transition-state theory on rev-vdW-DF2//r2SCAN+rVV10 run on clean Rh(111), reaction [C4H9S]* + MoCl5 → Cl* + [C4H9S]MoCl4 at a full inhibitor layer of butanethiol (bound by BuSH → C4H9S* + ½ H2; 7.0 per nm²), less one molecule per cell,, 0.99 nm² supercell, gas pressure 10 Pa (remark: not checked against measurements; a higher saddle may lie on the way; a lower path may exist; each molecule is taken to wait as the bound ion; from a constrained structure, not a true saddle; its electronic state is in doubt; r2SCAN+rVV10's magnetism here may be an artefact; the adsorbed precursor is ionized, so this holds only at about one per cell; the reference layer relaxed to a lower form; the true top may be higher; with estimated vibrations) finished: lg(r_net / s⁻¹) per site, competing pathways excluded, T = 250 °C = -28.0, lg(r_net / s⁻¹) per site, competing pathways excluded, T = 400 °C = -22.1, lg(r_net / s⁻¹) per site, competing pathways excluded, T = 550 °C = -18.3
optB88-vdW//r2SCAN+rVV10 run on bare cubic TaN(100), distorted, reaction Ru(acac)3 → C15H20O6Ru* + H* (by C-H scission, on the surface's metal atoms; Ru(acac)3 = tris(acetylacetonato)ruthenium), in-plane cell area 1.54 nm² (remark: r2SCAN+rVV10 missed its lab check on barriers; crowded by its periodic images; its electronic state is in doubt; the adsorbed molecule has a nearly broken bond; the ideal slab's distortion is peculiar to this cell) finished: activation barrier relative to the adsorbed state = 0.73 eV
transition-state theory on rev-vdW-DF2//r2SCAN+rVV10 run on non-crystalline HfO2 with 6.7 surface OH groups per square nanometer, reaction MoO2Cl2 → MoO2Cl* + Cl* at a full inhibitor layer of acetylacetone (enol) (bound by Hacac + OH* → C5H7O2* + H2O; 3.3 per nm²), less one molecule per cell,, 1.19 nm² supercell, gas pressure 10 Pa (remark: not checked against measurements; from a constrained structure, not a true saddle; one patch of a glass that a learned potential made; the inhibitors move aside, over an unknown barrier; the product can fall back, so it assumes a further step that takes 1 s; the top may be a constrained point on the way into the layer; the top of the way in, as none of the reaction's own was located; with estimated vibrations) finished: lg(r_net / s⁻¹) per site, competing pathways excluded, T = 250 °C = -5.8
optB88-vdW//r2SCAN+rVV10 run on TiN (100), bare, reaction Mo(CO)6 → Mo(CO)5* + CO* at a full inhibitor layer of hexafluoroacetylacetone (enol) (bound by Hhfac → C5HO2F6* + ½ H2; 2.8 per nm²), in-plane cell area 1.78 nm² (remark: not checked against measurements; from a constrained structure, not a true saddle; its electronic state is in doubt) finished: activation barrier relative to the adsorbed state = 5.07 eV
transition-state theory on r2SCAN+rVV10 run on clean Cu(111), reaction Hf(NMe2)4 → Hf(NMe2)3* + NMe2* (Hf(NMe2)4 = tetrakis(dimethylamido)hafnium) at a full inhibitor layer of isopropanol (bound by iPrOH → C3H7O* + ½ H2; 3.4 per nm²), 1.48 nm² supercell, gas pressure 10 Pa (remark: not checked against measurements; from a constrained structure, not a true saddle; the inhibitors move aside, over an unknown barrier; the product can fall back, so it assumes a further step that takes 1 s; with estimated vibrations) finished: lg(r_net / s⁻¹) per site, competing pathways excluded, T = 150 °C = -34.6, lg(r_net / s⁻¹) per site, competing pathways excluded, T = 250 °C = -31.5, lg(r_net / s⁻¹) per site, competing pathways excluded, T = 350 °C = -29.4
optB88-vdW//r2SCAN+rVV10 run on non-crystalline SiO2 with 4.1 surface OH groups per square nanometer, reaction O-H* + Mn(EtCp)2 → O-Mn(EtCp)* + EtCpH (Mn(EtCp)2 = bis(ethylcyclopentadienyl)manganese), in-plane cell area 1.45 nm² (remark: r2SCAN+rVV10 missed its lab check on barriers; one patch of a glass that a learned potential made; the gas's spin state is unsure; the slab has a lower form) finished: transition-state energy relative to the separated reactants = -1.06 eV
transition-state theory on optB88-vdW//r2SCAN+rVV10 run on Si3N4 (amorphous, 4.3 F and 4.3 NH per nm² of surface), methoxo(methyl)bis(methylcyclopentadienyl)hafnium adsorbed, in-plane cell area 1.16 nm² (remark: not checked against measurements; one patch of a glass that a learned potential made; the slab has a lower form) finished: Arrhenius desorption activation energy of the intact molecule at 250 °C = 1.09 eV, log10 of the rate coefficient for molecular desorption in s⁻¹ at 150 °C = 5.9, log10 of the rate coefficient for molecular desorption in s⁻¹ at 250 °C = 8.5, log10 of the rate coefficient for molecular desorption in s⁻¹ at 350 °C = 10.1, log10 of the rate coefficient for molecular desorption in s⁻¹ at 450 °C = 11.3
r2SCAN+rVV10 run on clean amorphous Al2O3, reaction Ru(tmm)(CO)3 → Ru(tmm)(CO)2* + CO (Ru(tmm)(CO)3 = tricarbonyl(trimethylenemethane)ruthenium), in-plane cell area 1.11 nm² (remark: not checked against measurements; one patch of a glass that a learned potential made) finished: reaction energy to the adsorbed products, relative to the separated reactants = -0.05 eV, reaction energy to the fully separated products, referenced to the separated reactants = 0.19 eV
transition-state theory on r2SCAN+rVV10 run on clean Ru(0001), reaction [C4H9S]* + SiH(NMe2)3 → NMe2* + [C4H9S]SiH(NMe2)2 (SiH(NMe2)3 = tris(dimethylamino)silane) at a full inhibitor layer of butanethiol (bound by BuSH → C4H9S* + ½ H2; 5.7 per nm²), 1.57 nm² supercell, gas pressure 10 Pa (remark: not checked against measurements; from a constrained structure, not a true saddle; the final products' energy is unknown; with estimated vibrations) finished: lg(r_net / s⁻¹) per site, competing pathways excluded, T = 150 °C = -73.5, lg(r_net / s⁻¹) per site, competing pathways excluded, T = 250 °C = -60.2, lg(r_net / s⁻¹) per site, competing pathways excluded, T = 350 °C = -51.2
transition-state theory on optB88-vdW//r2SCAN+rVV10 run on amorphous WO3 with 4.1 OH per nm² (a model of tungsten's native oxide), carrying the product of O-H* + MoOF4 → O-MoOF3* + HF, reaction MoOF3* + H2 → MoHOF2* + HF, 1.46 nm² cell, gas at 10 Pa (remark: not checked against measurements; one patch of a glass that a learned potential made; the precursor's own reaction is doubtful) finished: Arrhenius activation energy Ea with the adsorbed state as initial state, T = 250 °C = 1.41 eV, lg(k/s⁻¹) for the reaction starting from the adsorbed state, 250 °C = -3.4, log10 of the back-reaction rate constant in s⁻¹ at 250 °C = 12.1, Arrhenius-form activation energy for release of the gaseous product from the surface at 250 °C = 0.42 eV, common logarithm of k_des in s⁻¹ for the volatile product at 250 °C = 11.1, log10 of the reaction probability per impingement at T = 250 °C = -16.0
transition-state theory on rev-vdW-DF2//r2SCAN+rVV10 run on clean C54-TiSi2(001) surface, reaction C2H5O* + H2 → EtOH + H* at a full inhibitor layer of ethanol (bound by EtOH → C2H5O* + H*; 5.1 per nm²), 1.57 nm² supercell, gas pressure 10 Pa (remark: r2SCAN+rVV10 missed its lab check on layers' densities and losses; other bonds change too; the reference surface relaxed to a lower form; the slab has a lower form; the surface rearranged as it relaxed) finished: log10 of the back-reaction rate constant in s⁻¹ at 250 °C = 10.6, Arrhenius-form activation energy for release of the gaseous product from the surface at 250 °C = 0.89 eV, common logarithm of k_des in s⁻¹ for the volatile product at 250 °C = 8.5
transition-state theory on optB88-vdW//r2SCAN+rVV10 run on clean W(110), tetraisopropoxohafnium adsorbed on a full inhibitor layer of aniline (bound by aniline → C6H6N* + ½ H2; 2.7 per nm²), in-plane cell area 1.48 nm² (remark: not checked against measurements; with estimated vibrations) finished: Arrhenius desorption activation energy of the intact molecule at 250 °C = 1.51 eV, log10 of the rate coefficient for molecular desorption in s⁻¹ at 150 °C = 1.9, log10 of the rate coefficient for molecular desorption in s⁻¹ at 250 °C = 5.3, log10 of the rate coefficient for molecular desorption in s⁻¹ at 350 °C = 7.6
transition-state theory on rev-vdW-DF2//r2SCAN+rVV10 run on amorphous MoO3 with 4.1 OH per nm² (a model of molybdenum's native oxide), carrying the product of O-H* + Ru(tmm)(CO)3 → O-Ru(CO)3(tmm·H)*, reaction Ru(CO)3(tmm·H)* + H2 → Ru(CO)2(tmm·H)(H2)* + CO, 1.46 nm² supercell, gas pressure 10 Pa (remark: not checked against measurements; one patch of a glass that a learned potential made; the ligand could probably leave far faster unaided; with estimated vibrations) finished: Arrhenius activation energy Ea with the adsorbed state as initial state, T = 250 °C = 1.58 eV, lg(k/s⁻¹) for the reaction starting from the adsorbed state, 250 °C = -1.7, log10 of the back-reaction rate constant in s⁻¹ at 250 °C = 8.8, log10 of the reaction probability per impingement at T = 250 °C = -12.9
transition-state theory on r2SCAN+rVV10 run on hydroxylated monoclinic ZrO2(-111), with 4.5 bridging OH per nm², carrying the product of O-H* + MoOF4 → O-MoOF3* + HF, reaction MoOF3* + H2 → MoHOF2* + HF, 1.33 nm² cell, gas at 10 Pa (remark: not checked against measurements; includes a rearrangement of the surface; the saddle may be that of another motion) finished: lg(r_net / s⁻¹) per site, competing pathways excluded, T = 150 °C = -13.6, lg(r_net / s⁻¹) per site, competing pathways excluded, T = 250 °C = -10.2, lg(r_net / s⁻¹) per site, competing pathways excluded, T = 350 °C = -8.1, lg(r_net / s⁻¹) per site, competing pathways excluded, T = 450 °C = -6.6
optB88-vdW//r2SCAN+rVV10 run on clean Mo(110), reaction C8H18O3P* + H2 → OctPO3H2 + H* at a full inhibitor layer of octylphosphonic acid (bound by OctPO3H2 → PC8H18O3* + ½ H2; 5.9 per nm²), in-plane cell area 1.54 nm² (remark: r2SCAN+rVV10 missed its lab check on layers' densities and losses; other bonds change too) finished: maximum activation energy from any minimum along the reaction path = 0.95 eV, reaction energy to the fully separated products, referenced to the separated reactants = 1.80 eV, by-product desorption energy = 0.56 eV
transition-state theory on HSE06-D3(BJ)//r2SCAN+rVV10 run on rutile SnO2(110) with 4.7 nm⁻² terminal OH and 4.7 nm⁻² bridging OH, (cyclopentadienyl)tris(dimethylamido)hafnium adsorbed, in-plane cell area 1.29 nm² (remark: not checked against measurements; an electron probably moves on adsorption; sensitive to the slab's thickness) finished: Arrhenius desorption activation energy of the intact molecule at 250 °C = 0.90 eV, log10 of the rate coefficient for molecular desorption in s⁻¹ at 150 °C = 8.3, log10 of the rate coefficient for molecular desorption in s⁻¹ at 250 °C = 10.4, log10 of the rate coefficient for molecular desorption in s⁻¹ at 350 °C = 11.8, log10 of the rate coefficient for molecular desorption in s⁻¹ at 450 °C = 12.7
transition-state theory on HSE06-D3(BJ)//r2SCAN+rVV10 run on amorphous TiO2 with 4.1 OH per nm², carrying the product of O-H* + Ru(cymene)(chd) → O-Ru(cymene)(chd·H)*, H2 adsorbed, 1.46 nm² cell, gas at 10 Pa (remark: not checked against measurements; one patch of a glass that a learned potential made) finished: log10(equilibrium coverage) of the molecularly adsorbed species at 250 °C, as a fraction of sites and with reactions neglected = -7.6